{"formula": "Fe5Al8", "sg": "I-43m", "case": "Co substituting for Fe (12-fold site), 1 in 10", "xc": "DFT-r2SCAN", "ΔE_sub [eV]": -0.19}
{"formula": "Sc4In3N7", "sg": "R3", "case": "C atom occupying a N lattice site (C(N)) (site 2 of 3), substitution level 1/14", "xc": "DFT-PBEsol", "ΔE_sub [eV]": 3.74}
{"formula": "VPd5As", "sg": "P4/mmm", "case": "Sb atom occupying an As lattice site (Sb(As)), substitution level 1/4", "xc": "MACE-MPA-0 (machine-learned potential)", "ΔE_sub [eV]": 0.17}
{"formula": "TiAl2", "sg": "I41/amd", "case": "Cr substituting for Al (next to 8 Al and 4 Ti), 1 in 16", "xc": "r2SCAN+rVV10", "ΔE_sub [eV]": 1.32}